Simulation summary

LDA predicts that Ca-doped wurtzite ZnS with Ca on 16.7% of cation sites (relaxed lattice parameters and positions (zero stress), one Zn40Ca8S48 SQS, no configurational averaging) (remark: not checked against measurements) has an a lattice parameter of 3.860 Å and a unit-cell parameter c of 6.175 Å. DD-PBE0 on HSE06 geometries predicts that the Ge(i) defect in diamond-cubic Ge [Fd-3m] (at the measured lattice, charge +1, spin 1/2, about Cs symmetry, nucleus: Ge with 4 Ge at 2.44 to 2.46 Å, 3.39 Å from the atom with the most spin, mean of 2 alike) (remark: this charge is never the stable one; the isotropic part lacks core polarization) has a ⁷³Ge Fermi contact hyperfine interaction of -8.90 MHz and a ⁷³Ge anisotropic hf coupling A_aniso (A∥ = A_iso + 2A_aniso) of -0.29 MHz. ωB97M-V//r²SCAN+rVV10 predicts that C2F4 on hydroxylated α-Al2O3(0001) with 15.3 bridging OH per nm² (molecularly adsorbed at 0.73 per nm²) (remark: not checked against measurements) has a ΔE_ads (negative means binding) of -0.47 eV. transition-state theory on rev-vdW-DF2//r²SCAN+rVV10 gives HfCl4 adsorbed on a full inhibitor layer of bis(dimethylamino)dimethylsilane (bound by SiMe2(NMe2)2 + H* → SiC4H12N* + C2H7N; 2.0 per nm²), less one molecule per cell, on amorphous TiO2 with 4.1 OH per nm² (1.46 nm² cell) (remark: not checked against measurements; one patch of a glass that a learned potential made; with estimated vibrations) an Arrhenius activation energy Ea,des for desorption of the intact molecule, T = 250 °C of 1.52 eV, a common logarithm of k_des in s⁻¹ for the molecularly adsorbed species leaving intact at 150 °C of -0.3, a common logarithm of k_des in s⁻¹ for the molecularly adsorbed species leaving intact at 250 °C of 3.2 and a common logarithm of k_des in s⁻¹ for the molecularly adsorbed species leaving intact at 350 °C of 5.5. r2SCAN gives the asymmetric 52.2° grain boundary (3 -4 0)/(2 -11 10) (Σ75) in CsCl-type IrAl (remark: not checked against measurements) a grain boundary formation energy of 1.59 J/m^2. DD-PBE0 + transition-state theory with r²SCAN prefactors gives interstitial H in amorphous Ga-Zn oxide (Ga:Zn = 5:1) (174-atom sample no. 7) (remark: a learned potential made the glass; the activation energy is too high, to judge by measurements) an activation energy of diffusion for the defect in the +1 charge state, 100–400 °C of 1.17 eV and a lg(D0 / cm² s⁻¹), charge state +1, Arrhenius fit over 100–400 °C of -1.5. PBE0-D3(BJ)/SMD//B3LYP-D4 gives the aqueous cleavage of the Si-O bond of Si(OSiH3)2(NH2)-OSiH3 (a cluster model of silicon oxynitride) by water (3 further explicit waters, in pure water, an alternative to the lowest path found, associative path) (remark: this method missed its lab check) a Gibbs energy of activation at 25 °C taken as the largest increase from the reactants or any preceding minimum of 77.9 kJ mol⁻¹. r2SCAN gives MoSi2 (molybdenum silicide) [I4/mmm] (C11b-type, [001] tensile test with a constant 2 GPa hydrostatic tensile preload, lateral and shear stresses relaxed, stress and strain zeroed at the preload) a strain perpendicular to both the pulling direction and [100] at 1% axial extension of -0.2 %, a strain perpendicular to both the pulling direction and [100] at 2.5% axial extension of -0.4 %, a strain perpendicular to both the pulling direction and [100] at 5% axial extension of -0.8 % and a strain perpendicular to both the pulling direction and [100] at 7.5% axial extension of -1.1 %. LAK on r²SCAN geometries predicts that a Zn atom (neighbours O at 1.95, 2.00, 2.02 and 2.02 Å; nearest metal Zn at 2.74 Å; 2.42 Å from the defect) at interstitial H (charge 0; as H on metal; nearest metals Zn at 1.7 Å, Zn at 1.7 Å, Zn at 2.4 Å, Zn at 2.7 Å and Zn at 2.8 Å) in amorphous In-Zn oxide (In:Zn = 1:5) (remark: a learned potential made the glass; the isotropic part lacks core polarization; this form is never the stable one in HSE06) has a ⁶⁷Zn isotropic hyperfine parameter A_iso of -9.3 MHz, a smallest-magnitude principal value of the ⁶⁷Zn hyperfine tensor of -8.8 MHz, an intermediate-magnitude principal value of the ⁶⁷Zn hyperfine tensor of -9.4 MHz and a ⁶⁷Zn hyperfine principal value (largest in magnitude) of -9.8 MHz. detailed balance with unit sticking on RPBE//rev-vdW-DF2 gives WI3 adsorbed on W(110) (remark: the same calculation in rev-vdW-DF2 missed its lab check on binding energies; a bond is so stretched that an adsorbate may be little more than its pieces; some starts fell apart, so it may be short-lived) a desorption rate constant at 200 °C, log10(k/s⁻¹) of -39.7, a desorption rate constant at 300 °C, log10(k/s⁻¹) of -29.6 and a desorption rate constant at 400 °C, log10(k/s⁻¹) of -22.5. r2SCAN gives an O atom (bonded to 1 Ga and 3 Zn at 1.86 to 2.15 Å) in In-Ga-Zn oxide (amorphous, 4:2:3 metal atomic ratio) (non-defective cell, melt-quench realization 4) (remark: such values missed their lab check; a learned potential made the glass; the sign means little, as η is near 1) a C_Q(¹⁷O) of 2.09 MHz and an EFG asymmetry parameter η of 0.99. r²SCAN molecular dynamics gives the N primary knock-on atom (PKA) in Si3N4 (β-phase Si3N4, 17.2 eV primary knock-on atom from a site off the C3 axes, 3-fold coordinated by Si, 182-atom simulation cell at 0 K, launched roughly 3° off [-1010], 55° from head-on with a bonded neighbour, aimed to miss the N atom 4.1 Å ahead by 0.5 Å, one run) a ΔE_pot at 26.73 fs (relative to the pristine crystal) of 13.40 eV, a ΔE_pot at 39.31 fs (relative to the pristine crystal) of 14.30 eV, a ΔE_pot at 60.37 fs (relative to the pristine crystal) of 14.12 eV, a ΔE_pot at 88.11 fs (relative to the pristine crystal) of 13.40 eV, a ΔE_pot at 130.75 fs (relative to the pristine crystal) of 13.95 eV and a ΔE_pot at 195.06 fs (relative to the pristine crystal) of 13.21 eV. harmonic transition-state theory on optB88-vdW//rev-vdW-DF2 predicts that Si–F bond cleavage in SiF* to form Si* and F* on Si-terminated PtSi(011) (axis convention b < a < c) (remark: the same calculation in rev-vdW-DF2 missed its lab check on barriers) has a log10 of the forward rate constant in s⁻¹ at 200 °C of 4.8, a log10 of the forward rate constant in s⁻¹ at 300 °C of 6.2, a log10 of the forward rate constant in s⁻¹ at 400 °C of 7.2 and a log10(k_rev/s⁻¹) at 300 °C, per site at unit coverages of 3.9. LAK on r²SCAN geometries predicts that a Ga atom (bonded to 4 O; 2.80 Å from the defect) at interstitial H (charge +1; as a hydroxyl; nearest metals In at 2.6 Å, Ga at 2.8 Å, In at 2.8 Å, Ga at 3.0 Å and Ga at 3.0 Å) in non-crystalline In-Ga oxide of metal composition In:Ga = 1:1 (remark: such values missed their lab check; a learned potential made the glass) has a ⁷¹Ga quadrupolar coupling constant C_Q of 22.2 MHz. HSE06 ΔSCF on r²SCAN geometries predicts that the F(i)–Mg(Zn) complex in InGaZnO4 (indium gallium zinc oxide) [P2/m] (Ga and Zn ordered in rows, charge -1, atom: O with 2 Ga at 1.81 to 2.02 Å, 1 Mg at 2.06 Å, 1 Zn at 2.09 Å and 1 F at 2.37 Å, 2.1 Å from the defect) (remark: such values missed their lab check) has an O 1s BE shift referenced to the same crystallographic site in the pristine host of -0.81 eV and an O 1s core-level binding energy shift relative to the average over O sites in the perfect crystal of -0.75 eV. r²SCAN+rVV10//rev-vdW-DF2 gives H2(a) → 2 H(a) over Mo(321) predosed with C to 7.2 atoms/nm² (simulation cell of 1.11 nm² in the surface plane) (remark: the same calculation in rev-vdW-DF2 missed its lab check on clean surfaces' barriers; the surface itself rearranges) a transition-state energy relative to the adsorbed reactant of 0.05 eV, a reverse activation energy relative to the separately adsorbed products of 0.96 eV and an ETS relative to the gas-phase reactant of -0.55 eV. transition-state theory on rev-vdW-DF2//r²SCAN+rVV10 predicts that the reaction BuSH → SBu* + H* (by S-H scission, with the H going to the surface's O; BuSH = butanethiol) on Ru(0001) with a (2×2) overlayer of 0.25 ML O in hcp hollow sites (cell footprint 1.01 nm², gas pressure set to 10 Pa) (remark: this method missed its lab check on sticking probabilities) has a common logarithm of the forward reaction rate coefficient (per second, from the adsorbed state) at 250 °C of 9.0. ωB97M(2) with measured sublimation enthalpies and rev-vdW-DF2's formation energy of the solid predicts that the reaction 2 Ru(dmbd)(CO)3(g) + 6 SiH3Cl(g) → Ru2Si3(s) + 3 SiCl2(g) + 6 C2H2(g) + 6 CO(g) + 13 H2(g) (dmbd: 2,3-dimethylbutadiene) (remark: the same calculation in ωB97M-V missed its lab check) has a ΔrH(298 K) of 19.12 eV. r2SCAN gives interstitial H near the interface of Si3N4 on Si(001) (1.6 Å into the Si from interface 2, bonded to 2 Si at charge +1, bonded to 1 Si at charge -1) (remark: one site in one model; a metastable level in HSE06; the same calculation in HSE06 missed its lab check) a 0/-1 trap level above the silicon valence band edge of 0.74 eV. r2SCAN predicts that SiGe (F-43m) with P on 3.12% of the Si sites (7.3×10²⁰ cm⁻³) (ordered alloy, periodic array of neutral dopants, at the undoped r2SCAN lattice) (remark: the same calculation in HSE06 missed its lab check) has a SOC-induced change in the optical effective mass (undoped host, rigid-band approximation, same electron concentration) of 0.0 %. HSE06 gives the H(i)–V(Ga) complex in alpha-GaN (charge -1, spin 1/2, about C1 symmetry, nucleus: N with 4 Ga at 1.95 to 1.96 Å, 2.98 Å from the atom with the most spin, the lower in isotropic coupling's size of 2 such) a ¹⁴N isotropic hyperfine coupling constant of 4.43 MHz, a nitrogen-14 anisotropic hyperfine parameter (A∥ − a)/2 of 1.95 MHz, a quadrupolar coupling constant CQ for nitrogen-14 of -0.07 MHz, a N↑ − N↓ in the atom's Voronoi cell of 0.034 electrons, a spin-up minus spin-down s occupation in the atom's PAW sphere of 0.002 electrons and a local p-channel spin population (PAW-sphere projection) of 0.025 electrons. ωB97M-V//ωB97X-D3(BJ) gives the gas-phase dissociation TaCl4(NEt2)⁻ → TaCl3(NEt2) + Cl⁻ (remark: not checked against measurements) a dissociation energy (T = 0 K) of 2.24 eV. r²SCAN+rVV10//rev-vdW-DF2 gives the reaction Ti(CH3)2Cp2(g) + 7/2 [Al(N(CH3)2)3]2(g) → Al3Ti(s) + 2 Al(N(CH3)2)2(CH3)(g) + 2 AlCp(g) + 17 CH3NCH2(g) + 17/2 H2(g) (remark: this method missed its lab check, putting depositions too far uphill) an electronic energy of reaction of 36.60 eV, a ΔrG at 200 °C, pi = 1 bar for every gas of 14.03 eV, a ΔrG at 300 °C, pi = 1 bar for every gas of 10.03 eV and a ΔrG at 400 °C, pi = 1 bar for every gas of 6.03 eV. r²SCAN+rVV10 gives Ga dopant on the Zn sublattice at the (11-20)-plane 180° domain wall in wurtzite ZnO (armchair-type IDB, defect with net charge +1e, defect coverage of one per 116 Å², planar wall displacement) (remark: not checked against measurements; uncorrected for its images' field, which can attract the wall) an activation energy for the domain wall to step through the defect (easier direction) of 1.019 eV, a barrier to the wall stepping through the defect in the less favourable direction of 1.019 eV, a highest overall energy barrier for domain-wall motion past the defect in the easier direction of 1.041 eV and an overall energy barrier for the domain wall to pass the defect, harder direction of 1.042 eV.